Calculated properties

ZrNbO3N in P21 by a learned potential, Reuss's bound at 300 K, on a structure that the potential relaxed and DFT didn't -> Reuss bulk modulus at 300 K by a learned potential 216.9 GPa